Relaxed structures from a DFT study of IrF2 adsorbed on Si-terminated IrSi(011) (axes b < a < c) precovered with 10.2 F per nm²

They can include metastable forms and reference structures, such as a clean host or a free molecule. Learned potentials proposed many of the starting structures, and made any amorphous part.

A slab (F18Ir49Si48), relaxed in rev-vdW-DF2 with the first 48 atoms held:
115
Lattice="13.176 0 0 -5.5698 11.9409 0 0 0 22.5" pbc="T T F"
Si 6.923 2.416 6
Si -0.296 2.818 6
Si 2.237 5.401 6
Si 8.194 5.803 6
Si -2.449 8.386 6
Si 3.507 8.788 6
Si 6.04 11.371 6
Si -1.179 11.774 6
Ir 0.398 0.6 6.788
Ir 4.62 2.107 6.788
Ir 8.888 3.585 6.788
Ir -0.066 5.092 6.788
Ir 4.201 6.571 6.788
Ir 8.423 8.078 6.788
Ir -0.485 9.556 6.788
Ir 3.737 11.063 6.788
Ir 6.696 0.194 7.05
Ir 10.963 1.672 7.05
Ir 2.009 3.179 7.05
Ir 6.277 4.657 7.05
Ir -2.677 6.164 7.05
Ir 1.59 7.643 7.05
Ir 5.812 9.15 7.05
Ir -3.096 10.628 7.05
Si 2.703 0.961 7.837
Si 8.66 1.364 7.837
Si 11.193 3.947 7.837
Si 3.973 4.349 7.837
Si 6.506 6.932 7.837
Si -0.713 7.334 7.837
Si 1.82 9.917 7.837
Si 7.777 10.319 7.837
Si 12.434 0.724 8.916
Si 5.215 1.126 8.916
Si 7.747 3.709 8.916
Si 0.528 4.111 8.916
Si 3.061 6.694 8.916
Si 9.018 7.096 8.916
Si -1.625 9.68 8.916
Si 4.331 10.082 8.916
Ir 10.131 0.415 9.704
Ir 1.222 1.894 9.704
Ir 5.444 3.401 9.704
Ir 9.712 4.879 9.704
Ir 0.758 6.386 9.704
Ir 5.025 7.864 9.704
Ir -3.929 9.371 9.704
Ir 0.339 10.849 9.704
Ir 2.424 8.906 9.832
Ir 11.802 2.931 9.901
Ir 2.82 4.483 9.937
Ir 7.115 5.927 9.874
Ir -1.885 7.435 9.921
Ir 7.506 1.514 9.966
Ir 6.609 10.42 10.004
Ir -2.26 11.923 9.951
Si 9.534 2.65 10.639
Si 4.809 5.671 10.622
Si 0.122 8.612 10.642
Si -4.523 11.595 10.628
Si 3.52 2.295 10.716
Si -1.176 5.228 10.729
Si 7.286 8.22 10.716
Si 2.628 11.182 10.654
Si 0.043 2.023 11.828
Si 8.518 4.938 11.828
Si -3.367 8.351 11.845
Si 1.314 5.326 11.883
Si -0.901 10.909 11.855
Si 5.266 11.022 11.946
Si 5.941 2.282 11.958
Ir 10.712 1.406 12.337
Ir 6.189 4.654 12.309
Ir 5.278 8.503 12.339
Ir 1.122 11.928 12.374
Ir 8.236 2.7 12.523
Ir 2.166 3.178 12.55
Ir 1.456 7.629 12.454
Ir 3.969 1.094 12.635
Ir 3.653 5.926 12.592
Ir -2.684 6.09 12.553
Ir -1.112 8.677 12.638
Ir 7.52 11.738 12.564
Ir -0.571 4.264 12.719
Ir 7.836 7.183 12.674
Ir 3.174 10.204 12.745
Ir -3.202 10.598 12.834
Si -0.402 6.501 13.603
Si 0.809 9.804 13.599
Si 5.732 6.523 13.718
Si 3.38 8.012 13.748
F 11.346 2.684 13.869
Si 9.393 0.184 13.986
Ir 1.57 1.078 13.993
Si 8.529 9.013 14.034
F 9.008 3.626 14.445
Si 9.814 5.099 14.587
Si 3.04 3.747 14.657
F 7.308 9.829 14.713
F 8.255 0.977 14.828
F 4.627 3.683 14.896
Si -2.587 11.398 14.921
F 4.844 11.703 15.148
F -0.234 6.623 15.189
F 0.776 9.841 15.201
F -1.092 11.879 15.249
F 2.504 5.089 15.338
F 8.641 5.885 15.345
F 5.755 6.54 15.311
F 3.386 8.066 15.342
F -3.804 8.449 15.273
F 0.239 1.064 15.392
F 2.541 2.603 15.714
F 10.895 4.773 15.701
F -3.099 10.819 16.302

A slab (F18Ir49Si48), relaxed in rev-vdW-DF2 with the first 48 atoms held:
115
Lattice="13.176 0 0 -5.5698 11.9409 0 0 0 22.5" pbc="T T F"
Si 6.923 2.416 6
Si -0.296 2.818 6
Si 2.237 5.401 6
Si 8.194 5.803 6
Si -2.449 8.386 6
Si 3.507 8.788 6
Si 6.04 11.371 6
Si -1.179 11.774 6
Ir 0.398 0.6 6.788
Ir 4.62 2.107 6.788
Ir 8.888 3.585 6.788
Ir -0.066 5.092 6.788
Ir 4.201 6.571 6.788
Ir 8.423 8.078 6.788
Ir -0.485 9.556 6.788
Ir 3.737 11.063 6.788
Ir 6.696 0.194 7.05
Ir 10.963 1.672 7.05
Ir 2.009 3.179 7.05
Ir 6.277 4.657 7.05
Ir -2.677 6.164 7.05
Ir 1.59 7.643 7.05
Ir 5.812 9.15 7.05
Ir -3.096 10.628 7.05
Si 2.703 0.961 7.837
Si 8.66 1.364 7.837
Si 11.193 3.947 7.837
Si 3.973 4.349 7.837
Si 6.506 6.932 7.837
Si -0.713 7.334 7.837
Si 1.82 9.917 7.837
Si 7.777 10.319 7.837
Si 12.434 0.724 8.916
Si 5.215 1.126 8.916
Si 7.747 3.709 8.916
Si 0.528 4.111 8.916
Si 3.061 6.694 8.916
Si 9.018 7.096 8.916
Si -1.625 9.68 8.916
Si 4.331 10.082 8.916
Ir 10.131 0.415 9.704
Ir 1.222 1.894 9.704
Ir 5.444 3.401 9.704
Ir 9.712 4.879 9.704
Ir 0.758 6.386 9.704
Ir 5.025 7.864 9.704
Ir -3.929 9.371 9.704
Ir 0.339 10.849 9.704
Ir 7.475 1.476 9.845
Ir 2.814 4.477 9.896
Ir 7.094 5.919 9.932
Ir -1.873 7.486 9.926
Ir 2.417 8.906 9.859
Ir 6.596 10.419 9.948
Ir -2.275 11.905 9.947
Ir -1.362 2.968 9.974
Si 9.489 2.603 10.615
Si -1.185 5.292 10.643
Si 3.609 2.251 10.71
Si 4.811 5.616 10.665
Si 7.291 8.265 10.691
Si 0.162 8.614 10.73
Si 2.574 11.242 10.665
Si -4.559 11.594 10.716
Si 8.388 4.802 11.781
Si 1.282 5.347 11.842
Si -0.894 10.91 11.758
Si -0.011 1.921 11.87
Si -3.436 8.38 11.919
Si 5.298 10.979 12.034
Ir 10.759 1.377 12.286
Ir 10.41 5.884 12.349
Ir 5.338 8.451 12.313
Ir 2.085 3.114 12.365
Ir -0.61 4.127 12.532
Ir 6.056 4.3 12.474
Ir 7.843 6.994 12.505
Ir 6.669 0.126 12.643
Ir 8.317 2.595 12.646
Ir -1.128 8.727 12.633
Ir 3.165 10.069 12.598
Ir 3.641 5.792 12.656
Ir -3.158 10.675 12.691
Ir 7.545 11.726 12.73
Ir 4.185 1.392 12.847
Ir 1.431 7.553 12.751
Si 8.976 0.332 13.559
Si 1.844 1.032 13.642
Si 5.823 6.388 13.621
Si 3.997 3.671 13.715
Si 6.25 2.217 13.789
Si 3.514 7.936 13.751
Si 1.053 9.789 13.835
Si 9.804 4.011 13.855
F -1.985 6.921 13.942
Ir -0.964 10.923 14.183
F 7.499 9.991 14.253
F -0.186 5.129 14.537
F 11.003 3.192 14.607
Si 0.699 6.533 14.728
Si -4.016 9.824 14.836
F 8.969 8.234 15.032
F 9.184 0.307 15.145
F 9.079 4.737 15.086
F 1.685 1.296 15.207
F 5.957 6.441 15.208
F 3.923 3.775 15.302
F 3.705 8.072 15.326
F 6.391 2.305 15.374
F 1.455 9.738 15.399
F -2.294 9.751 15.418
F 1.916 5.922 15.564
F 4.542 0.211 15.654
F -0.136 7.389 15.767
F -4.375 10.671 16.138

A slab (F18Ir49Si48), relaxed in rev-vdW-DF2 with the first 48 atoms held:
115
Lattice="13.176 0 0 -5.5698 11.9409 0 0 0 22.5" pbc="T T F"
Si 6.923 2.416 6
Si -0.296 2.818 6
Si 2.237 5.401 6
Si 8.194 5.803 6
Si -2.449 8.386 6
Si 3.507 8.788 6
Si 6.04 11.371 6
Si -1.179 11.774 6
Ir 0.398 0.6 6.788
Ir 4.62 2.107 6.788
Ir 8.888 3.585 6.788
Ir -0.066 5.092 6.788
Ir 4.201 6.571 6.788
Ir 8.423 8.078 6.788
Ir -0.485 9.556 6.788
Ir 3.737 11.063 6.788
Ir 6.696 0.194 7.05
Ir 10.963 1.672 7.05
Ir 2.009 3.179 7.05
Ir 6.277 4.657 7.05
Ir -2.677 6.164 7.05
Ir 1.59 7.643 7.05
Ir 5.812 9.15 7.05
Ir -3.096 10.628 7.05
Si 2.703 0.961 7.837
Si 8.66 1.364 7.837
Si 11.193 3.947 7.837
Si 3.973 4.349 7.837
Si 6.506 6.932 7.837
Si -0.713 7.334 7.837
Si 1.82 9.917 7.837
Si 7.777 10.319 7.837
Si 12.434 0.724 8.916
Si 5.215 1.126 8.916
Si 7.747 3.709 8.916
Si 0.528 4.111 8.916
Si 3.061 6.694 8.916
Si 9.018 7.096 8.916
Si -1.625 9.68 8.916
Si 4.331 10.082 8.916
Ir 10.131 0.415 9.704
Ir 1.222 1.894 9.704
Ir 5.444 3.401 9.704
Ir 9.712 4.879 9.704
Ir 0.758 6.386 9.704
Ir 5.025 7.864 9.704
Ir -3.929 9.371 9.704
Ir 0.339 10.849 9.704
Ir 2.434 8.909 9.831
Ir 7.501 1.503 9.932
Ir 11.798 2.927 9.875
Ir 2.819 4.474 9.935
Ir 7.116 5.925 9.873
Ir -2.259 11.913 9.95
Ir -1.855 7.464 9.995
Ir 6.596 10.423 10.01
Si 9.516 2.649 10.643
Si 4.798 5.68 10.635
Si -4.527 11.585 10.619
Si 3.514 2.284 10.703
Si -1.176 5.213 10.725
Si 7.257 8.23 10.731
Si 0.165 8.646 10.667
Si 2.617 11.188 10.659
Si 0.07 2.007 11.819
Si 8.527 4.918 11.831
Si -3.401 8.308 11.838
Si 1.311 5.247 11.857
Si -0.886 10.852 11.865
Si 5.859 2.31 11.965
Si 5.213 11.01 12.007
Ir 10.777 1.431 12.272
Ir 6.207 4.644 12.3
Ir 1.451 7.492 12.34
Ir 6.682 0.076 12.404
Ir 5.206 8.437 12.364
Ir 8.163 2.626 12.531
Ir 7.503 11.72 12.548
Ir 3.937 1.05 12.617
Ir 2.181 3.146 12.568
Ir 3.67 5.844 12.636
Ir -2.702 6.028 12.558
Ir -1.19 8.598 12.586
Ir -0.587 4.222 12.709
Ir 7.813 7.16 12.667
Ir 3.101 10.086 12.721
Ir -3.22 10.562 12.838
Si 8.95 0.475 13.483
Si -0.361 6.47 13.571
Si 5.721 6.489 13.748
Si 3.262 7.931 13.771
F 11.36 2.645 13.875
Ir 1.552 1.043 13.988
Si 8.502 8.978 14.04
Si 1.227 10.535 14.193
F 8.978 3.597 14.459
F -0.025 9.481 14.497
Si 9.803 5.057 14.601
Si 3.03 3.681 14.696
F 7.285 9.794 14.729
Si -2.639 11.355 14.939
F 4.608 3.579 14.964
F 9.16 0.6 15.063
F -0.204 6.612 15.157
F 5.756 6.521 15.34
F -3.819 8.416 15.273
F -1.154 11.842 15.316
F 0.199 0.954 15.374
F 2.512 5.037 15.364
F 8.649 5.856 15.374
F 3.272 7.933 15.369
F 2.477 2.55 15.741
F 10.9 4.727 15.698
F 1.572 10.876 15.705
F -3.177 10.777 16.311

A slab (F16Ir48Si48), relaxed in rev-vdW-DF2 with the first 48 atoms held:
112
Lattice="13.176 0 0 -5.5698 11.9409 0 0 0 22.5" pbc="T T F"
Si 6.923 2.416 6
Si -0.296 2.818 6
Si 2.237 5.401 6
Si 8.194 5.803 6
Si -2.449 8.386 6
Si 3.507 8.788 6
Si 6.04 11.371 6
Si -1.179 11.774 6
Ir 0.398 0.6 6.788
Ir 4.62 2.107 6.788
Ir 8.888 3.585 6.788
Ir -0.066 5.092 6.788
Ir 4.201 6.571 6.788
Ir 8.423 8.078 6.788
Ir -0.485 9.556 6.788
Ir 3.737 11.063 6.788
Ir 6.696 0.194 7.05
Ir 10.963 1.672 7.05
Ir 2.009 3.179 7.05
Ir 6.277 4.657 7.05
Ir -2.677 6.164 7.05
Ir 1.59 7.643 7.05
Ir 5.812 9.15 7.05
Ir -3.096 10.628 7.05
Si 2.703 0.961 7.837
Si 8.66 1.364 7.837
Si 11.193 3.947 7.837
Si 3.973 4.349 7.837
Si 6.506 6.932 7.837
Si -0.713 7.334 7.837
Si 1.82 9.917 7.837
Si 7.777 10.319 7.837
Si 12.434 0.724 8.916
Si 5.215 1.126 8.916
Si 7.747 3.709 8.916
Si 0.528 4.111 8.916
Si 3.061 6.694 8.916
Si 9.018 7.096 8.916
Si -1.625 9.68 8.916
Si 4.331 10.082 8.916
Ir 10.131 0.415 9.704
Ir 1.222 1.894 9.704
Ir 5.444 3.401 9.704
Ir 9.712 4.879 9.704
Ir 0.758 6.386 9.704
Ir 5.025 7.864 9.704
Ir -3.929 9.371 9.704
Ir 0.339 10.849 9.704
Ir 7.474 1.476 9.821
Ir 2.408 8.889 9.849
Ir 2.814 4.483 9.892
Ir -1.885 7.458 9.893
Ir 6.59 10.425 9.94
Ir -2.271 11.903 9.947
Ir -1.368 2.966 9.98
Ir 7.102 5.938 9.981
Si 9.475 2.596 10.632
Si -1.17 5.285 10.638
Si 2.619 11.208 10.61
Si 3.569 2.27 10.655
Si 4.804 5.625 10.685
Si 7.287 8.283 10.699
Si 0.132 8.613 10.718
Si -4.561 11.587 10.699
Si 8.385 4.839 11.795
Si 1.31 5.34 11.842
Si -3.331 8.325 11.833
Si -0.024 1.957 11.888
Si -0.877 10.921 11.875
Si 5.325 10.98 12.075
Ir 10.756 1.385 12.305
Ir 10.423 5.895 12.335
Ir 5.356 8.502 12.329
Ir 6.726 0.118 12.432
Ir 2.085 3.089 12.366
Ir -0.603 4.151 12.545
Ir 6.07 4.293 12.486
Ir 7.869 7.043 12.522
Ir 3.168 10.076 12.6
Ir -3.181 10.603 12.56
Ir 4.204 1.305 12.681
Ir 8.347 2.65 12.682
Ir 3.665 5.775 12.694
Ir 1.49 7.533 12.734
Ir -0.989 8.75 12.704
Ir 7.556 11.773 12.709
Si 8.956 0.328 13.548
Si 1.968 0.928 13.595
Si 5.824 6.404 13.616
Si 0.893 9.916 13.607
Si 6.218 2.13 13.684
Si 4.014 3.606 13.678
Si 3.528 7.963 13.763
Si 9.841 4.052 13.887
F -1.961 6.978 13.933
F -0.171 5.173 14.544
F 8.559 8.174 14.518
Si -4.03 9.731 14.566
F 11.021 3.246 14.674
Si 0.773 6.54 14.717
F 9.096 0.315 15.143
F 9.103 4.802 15.101
F 7.799 10.464 15.095
F 1.92 1.036 15.195
F 5.974 6.466 15.206
F 0.865 10.14 15.191
F 6.315 2.073 15.282
F 3.946 3.641 15.272
F 3.656 8.12 15.348
F 1.977 5.877 15.537
F -0.016 7.422 15.77
F -3.034 9.681 15.8
